* gas-phase ion-pair formation e⁻ + HfCl3(NHtBu) → HfCl3⁻ + NHtBu⁺ (rearranged) + e⁻: ωB97M-V//ωB97X-D3(BJ) (remark: not checked against measurements) thermochemical threshold energy at 0 K 8.14 eV